With r2SCAN, we obtain for an O atom (neighbours Ga at 1.85 Å (which has 4 O), Zn at 1.97 Å (4 O), Zn at 1.98 Å (4 O); 6.16 Å from the defect) at an O vacancy holding one H (charge 0; as H on metal; the missing O was bonded to 3 In and 1 Zn; nearest metals In at 2.1 Å, Zn at 2.3 Å, In at 2.5 Å, In at 2.8 Å and Ga at 3.0 Å) in glassy InGaZnO4 (remark: a learned potential made the glass; this form is never the stable one in HSE06) an integrated s spin density within the atom's PAW sphere of 0.008 electrons and a np↑ − np↓ within the atomic PAW sphere of 0.054 electrons.

With optB88-vdW//rev-vdW-DF2, we obtain for the reaction Ta((CH3)3CN)(N(CH3)2)3(g) + 3 [Al(CH3)2Cl]2(g) → Al3Ta(s) + 3 Al(CH3)Cl2(g) + CH3C(CH2)CH3(g) + 3 CH3NCH2(g) + 3/2 C2H4(g) + HCN(g) + 2 H2(g) + 5 CH4(g) (remark: this method missed its lab check, putting depositions too far uphill) an electronic energy change of the reaction, ΔE of 9.41 eV, a thermodynamic driving force as ΔG of reaction at 200 °C, each gas at 1 bar of 0.42 eV, a thermodynamic driving force as ΔG of reaction at 300 °C, each gas at 1 bar of -1.25 eV and a thermodynamic driving force as ΔG of reaction at 400 °C, each gas at 1 bar of -2.90 eV.

Calculations on interstitial Ti in B4C [Cm] with DD-RSH-CAM (remark: a lower state may be missing; less sure for a partly filled d or f shell; this method missed its lab check) yield a charge-state transition level (3+/2+) referenced to the VBM of 0.66 eV, a charge-state transition level (3+/2+) under the CBM of 3.36 eV, a charge-state transition level (2+/1+) referenced to the VBM of 1.38 eV, a charge-state transition level (2+/1+) under the CBM of 2.64 eV, a charge-state transition level (1+/0) referenced to the VBM of 2.05 eV and a charge-state transition level (1+/0) under the CBM of 1.96 eV.

Calculations on one iodine atom incorporated on the molybdenum sublattice of Mo3Si at 1.5 Å below the silicon-terminated (110) face (I relaxes off the site) with rev-vdW-DF2 (remark: metastable, as the impurity lies lower away from the site) yield an I z-coordinate relative to the top atoms of the clean slab (positive towards vacuum) of 0.53 Å, an off-site relaxation distance of iodine of 2.06 Å, a closest iodine–silicon contact distance of 2.64 Å, a closest iodine–molybdenum contact distance of 3.03 Å, an I Bader charge of -0.35 e and a largest atomic displacement in the host lattice of 0.42 Å.

With transition-state theory on optB88-vdW//r2SCAN+rVV10, we obtain for pentakis(dimethylamido)tantalum adsorbed on a full inhibitor layer of (dimethylamino)trimethylsilane (bound by SiMe3(NMe2) → SiC5H14N* + ½ H2; 2.0 per nm²), less one molecule per cell, on clean tungsten (110) surface (1.48 nm² cell) (remark: not checked against measurements; its electronic state is in doubt; with estimated vibrations) an Arrhenius E_des for intact molecular desorption at 250 °C of 1.38 eV, a log10 of the molecular desorption rate constant in s⁻¹ at 150 °C of 3.2, a log10 of the molecular desorption rate constant in s⁻¹ at 250 °C of 6.4 and a log10 of the molecular desorption rate constant in s⁻¹ at 350 °C of 8.5.

Calculations on the gas-phase dissociative ionization e⁻ + Cu(acac)(CNMe) → Cu(CNMe) + acac⁺ (rearranged) + 2 e⁻ (CNMe: methyl isocyanide, acac: acetylacetonato) with ωB97M-V//ωB97X-D3(BJ) (remark: not checked against measurements) yield a 0 K thermochemical limit for the reaction of 12.70 eV.

Calculations on H_{i} in zinc blende Si0.5Ge0.5 (an ordered alloy, charge -1, atom: Ge with 4 Si at 2.42 to 2.63 Å, 4.2 Å from the defect) with HSE06 ΔSCF on r2SCAN geometries (remark: such values missed their lab check; one k-point can split like atoms by about 0.3 eV) yield a binding-energy shift of the Ge 2p photoemission peak from its position in the defect-free material of -0.77 eV.

With r2SCAN-D4//ωB97X-D3(BJ), we obtain for an intermediate of the gas-phase ligand exchange Cu(Me-amd) + Zn(C2H5)2 → Cu(C2H5) + Zn(Me-amd)(C2H5) (singlet, with both the old and the new bonds; Me-amd: N,N'-dimethylacetamidinate) (remark: not checked against measurements) a ΔH(298 K) relative to separated reactants of -218.9 kJ mol⁻¹.

With PBE0-D3(BJ), we obtain for gaseous SiH3(iPr) a total dipole moment of 0.90 D, an E_HOMO of -8.12 eV, a computed E_LUMO − E_HOMO of 7.92 eV, a ZPE of 309.8 kJ mol⁻¹, an absolute entropy at 298 K (standard state) of 327 J/(mol K) and a strongest infrared absorption peak, harmonic wavenumber of 2205 1/cm.

With HSE06, we obtain for H_{N} in sinoite (disilicon dinitride oxide) a most positive thermodynamically stable charge state of 2 e and a minimum stable charge q_min of -2 e.

With r2SCAN+rVV10, we obtain for Re on Hf's site beside a vacancy of S in free-standing monolayer 1T-HfS2 (remark: a further charge may be stable) a favored charge state with the Fermi energy at the gap centre of 1 e.

Calculations on a single Ir adatom at a B step (with a triangular microfacet), with Ag in every second site of its edge, of Ir(111) with transition-state theory on PBEsol with r2SCAN+rVV10's prefactor (remark: the same calculation in r2SCAN+rVV10 missed its lab check on barriers; the adatom is metastable, as it's lower once it enters or rearranges the surface; the added element's arrangement is assumed; the prefactor is assumed, and may be tenfold off) yield a push-out rate per path for descending the step at 25 °C of 600 s⁻¹, a push-out rate per path for descending the step at 100 °C of 51000 s⁻¹, a push-out rate per path for descending the step at 250 °C of 8.2e+06 s⁻¹ and a push-out rate per path for descending the step at 400 °C of 1.4e+08 s⁻¹.

Calculations on the reaction HfBr2* + 2 F* → Hf vacancy + HfF2Br2(g) at a top Hf atom (originally bonded to 6 F) on amorphous-state HfOF2 (1.39 nm² cell) with r2SCAN+rVV10 (remark: not checked against measurements; one site of one small amorphous model) yield an energy to desorb the etch product of 2.95 eV.

Calculations on Li_{i} in anosovite-type tantalum(V) nitride (with the pure elements as reservoirs) with rev-vdW-DF2 with HSE06 band edges (remark: a lower state may be missing; not checked against measurements) yield a midgap formation energy of -2.03 eV and a preferred defect charge q with the electron chemical potential at mid-gap of 1 e.

With r2SCAN, we obtain for O vacancy in the vicinity of the a-In3GaZn2O8/a-HfO2 interface (6.3 Å into the amorphous In3GaZn2O8 from interface 2, total charge +1, reaction: H in the O vacancy → the vacancy + H on a nearby anion) (remark: one path at one site in one model; the products have a lower arrangement; only H's modes are counted; not checked against measurements) a ZPE correction to the forward barrier (H) of -0.050 eV, a ZPE correction to the forward barrier (D) of -0.036 eV, a zero-point vibrational energy correction to the reverse activation barrier, ordinary hydrogen (¹H) of -0.182 eV, a ΔZPE‡_rev (D) of -0.128 eV, a ΔZPE of reaction for H of 0.131 eV and a reaction ZPE change, products minus reactants, with D of 0.093 eV.

Calculations on GaN(0001) (0.75 ML OH and 0.25 ML H2O filling the Ga top sites) + 3.8 HF adsorbed per nm² (1.05 nm² cell) with r2SCAN+rVV10 (remark: a rebuilt layer, which a real surface needn't reach; the polar slab has an unscreened field; the starting surface has a lower form) yield a valence band maximum of the slab's upper half relative to vacuum of -6.91 eV and a lowest unoccupied state in the upper half of the slab, referenced to the vacuum level of -3.70 eV.

Calculations on the reaction HfCl4 → HfCl3* + Cl* at a full inhibitor layer of 1-octanethiol (bound by OctSH → C8H17S* + ½ H2; 6.1 per nm²) on clean copper (111) surface (1.48 nm² cell) with rev-vdW-DF2//r2SCAN+rVV10 (remark: not checked against measurements; from a constrained structure, not a true saddle; the inhibitors move aside, over an unknown barrier) yield a saddle-point energy relative to the isolated reactants of 3.30 eV, an activation barrier from the adsorbed state of 3.59 eV and a ΔE‡ shift of the TS level by the inhibitor (inhibited − uninhibited, best site on each) of 3.94 eV.

With PBEsol, we obtain for rutile TiO2 codoped with 2 P_Ti and 2 N_O per 8 f.u. (lowest arrangement found, stress-free, space group C2, the ideal rutile cell's axes a ≤ b, single domain at 0 K and fixed strain) (remark: the same calculation in r2SCAN+rVV10 missed its lab check; the rutile cell is partly reconstructed; undoped rutile TiO2 comes out much too soft) an εr along c between E = −1 and +1 MV/cm of 47.0, a change in c-axis polarization from 0 to 1 MV/cm of 4.07 μC/cm² and a c-axis energy storage density (ESD) at 1 MV/cm of 2.03 J/cm³.

Calculations on dissociation of adsorbed SiH2Br2 into SiH2Br* and Br* on Si-terminated t-WSi2(112) (tetragonal) with harmonic transition-state theory on r2SCAN+rVV10//rev-vdW-DF2 (remark: the same calculation in rev-vdW-DF2 missed its lab check on barriers) yield a 200 °C forward rate constant, log10(k/s⁻¹) of 10.2, a 300 °C forward rate constant, log10(k/s⁻¹) of 10.5, a 400 °C forward rate constant, log10(k/s⁻¹) of 10.7, a log10 of the reverse rate coefficient in s⁻¹ per surface site at 300 °C, for unit coverages of the reacting species of -2.8 and a log10 of the reaction probability per gas-surface collision at 300 °C of -2.0.

With transition-state theory on r2SCAN+rVV10, we obtain for bis(ethylcyclopentadienyl)ruthenium adsorbed on amorphous Ta2O5 surface with an OH density of 4.7 nm⁻² (1.27 nm² cell) (remark: not checked against measurements; one patch of a glass that a learned potential made; the slab has a lower form) an Arrhenius E_des for intact molecular desorption at 250 °C of 1.29 eV, a log10 of the desorption prefactor of the molecularly adsorbed species in s⁻¹ at 250 °C of 17.7, a log10 of the molecular desorption rate constant in s⁻¹ at 150 °C of 2.4, a log10 of the molecular desorption rate constant in s⁻¹ at 250 °C of 5.3, a log10 of the molecular desorption rate constant in s⁻¹ at 350 °C of 7.3 and a log10 of the molecular desorption rate constant in s⁻¹ at 450 °C of 8.7.

Calculations on the removal of one chlorine atom from an isolated MoCl5(OH) molecule to leave MoCl4(OH) with ωB97M-V//ωB97X-D3(BJ) (remark: not checked against measurements; far from the other functionals) yield a dissociation energy at 0 K of 0.98 eV.

With HSE06-D3(BJ)//r2SCAN+rVV10, we obtain for the etch step (*Si)SiF3 + HF(g) → *SiH + SiF4(g) (HF breaking the last Si-Si back bond; once the site has reacted with 2 HF) on Si(110) surface with each topmost Si atom bonded to one H atom (1.25 nm² cell) (remark: not checked against measurements; may include the relief of strain in an etched pit) a reaction energy from separated reactants to separated products of -2.37 eV, an adsorbed product complex energy with respect to the isolated reactants of -2.64 eV and a desorption energy of the gas-phase product of 0.26 eV.

With one-shot HSE06 on r2SCAN+rVV10 orbitals and geometries, we obtain for a free-standing Hf0.5Zr0.5O2 slab (parent phase: tetragonal P42/nmc, orientation: (110), cation layers: 2) (indexed on a 3.6 × 3.6 × 5.2 Å cell, Hf and Zr in alternate planes, bare, held to its symmetry) (remark: not checked against measurements; keeps its phase only while its symmetry is held; the k-mesh can miss a band edge) an electron affinity (EA) based on the bulk conduction band edge, averaged over the top and bottom surfaces of 3.42 eV.

With HSE06 on r2SCAN geometries, we obtain for an O atom (neighbours Ga at 1.87 Å (which has 3 O), Ga at 1.89 Å (4 O), Ga at 1.91 Å (4 O); 3.02 Å from the defect) at an O vacancy (charge +1; the missing O was bonded to 1 In and 2 Ga; nearest metals Ga at 1.7 Å, In at 2.1 Å, Ga at 2.6 Å, Ga at 2.6 Å and Ga at 3.4 Å) in amorphous oxide with a metal composition of In:Ga:Zn = 2:3:1 (remark: a learned potential made the glass; this form is never the stable one in HSE06) an integrated s spin density within the atom's PAW sphere of 0.007 electrons and a np↑ − np↓ within the atomic PAW sphere of 0.030 electrons.

Calculations on an inhibitor layer of acetic acid (bound by AcOH + OH* → C2H3O2* + H2O) on W native oxide, modeled as a-WO3 with 4.1 OH/nm² (1.46 nm² cell, 0.7 molecules per nm²) with r2SCAN+rVV10 (remark: one patch of a glass that a learned potential made) yield a slab HOMO energy vs. vacuum of -7.61 eV and a lowest unoccupied eigenvalue of the slab, aligned to the vacuum level of -5.08 eV.

With rev-vdW-DF2 on r2SCAN+rVV10 geometries, we obtain for the reaction Si-H + CH3OH → Si-OCH3 + H2 of one molecule with one Si-H bond in amorphous SiCN:H with a hydrogen content of 39 at.% (simulation cell Si36N22C28H54) (at one 1.5 Å bond picked for a low transition state, with the attacked Si bonded to 2 H, 1 N and 1 C, and the leaving H to 1 Si) (remark: the same calculation in r2SCAN+rVV10 missed its lab check on reaction energies; the glass is a bond-switching model) an overall reaction energy from the separated molecule and glass to the reacted glass and gaseous by-product (negative if exothermic) of -1.06 eV.

Calculations on the gas-phase reaction SiH3N(CH3)2 + HI → SiH3I + HN(CH3)2 with ωB97X-D3(BJ) yield an interatomic distance R(Si-I) of the newly created bond in the first product of 2.42 Å, a Mayer bond index for the Si-I bond formed in the first product of 1.14, a Hirshfeld charge q(Si) in the first product of 0.28 e, an interatomic distance R(H-N) of the newly created bond in the second product of 1.01 Å and a Mayer bond index for the H-N bond formed in the second product of 0.98.

With DD-RSH-CAM, we obtain for Si on Al's site in wurtzite AlN [P63mc] a nearest-neighbor Si-N distance (charge state -1) of 1.86 Å and an off-centre displacement of the Si atom at charge -1 of 0.07 Å.

With r2SCAN on HSE06 geometries, we obtain for the Vac_{P}–Vac_{In} pair in zinc blende indium(III) phosphide (charge +1, spin 1/2, about Cs symmetry) a total indium spin population of 0.03 electrons and a total phosphorus spin population of 0.97 electrons.

With harmonic transition-state theory on optB88-vdW//rev-vdW-DF2, we obtain for the surface reaction Al(CH3CH(CH2)CH3)(acac)(ads) → Al(acac)(ads) + CH3CH(CH2)CH3(ads) on the Al/Ni termination of NiAl(110) (acac: acetylacetonate) (remark: the same calculation in rev-vdW-DF2 missed its lab check on barriers) a 200 °C forward rate constant, log10(k/s⁻¹) of 2.3, a 300 °C forward rate constant, log10(k/s⁻¹) of 4.1, a 400 °C forward rate constant, log10(k/s⁻¹) of 5.4 and a log10 of the reverse rate coefficient in s⁻¹ per surface site at 300 °C, for unit coverages of the reacting species of 10.9.

Calculations on Ti(CH3C(CH2)CH3)CpCl2 adsorbed on Al-terminated Al3Ti(110) with rev-vdW-DF2 (remark: some starts fell apart, so it may be short-lived) yield a minimum Ti-Ti bond length between adsorbate and surface of 2.67 Å, a nearest-neighbour Ti_ads–Al_surf distance of 2.72 Å, a nearest-neighbour C_ads–Al_surf distance of 2.11 Å, a nearest-neighbour Cl_ads–Al_surf distance of 2.35 Å, a maximum Ti–C bond distance in the adsorbate of 2.65 Å and a length of the longest C-C bond within the adsorbed species of 1.56 Å.

Calculations on the gas-phase reaction ZnCl(OiPr) → ZnHCl + Me2CO with PBE0-D3(BJ) (remark: not checked against measurements) yield a ΔH^‡(298 K), single step of 128.5 kJ mol⁻¹ and a one-step activation entropy at 298 K and 1 bar of -6 J/(mol K).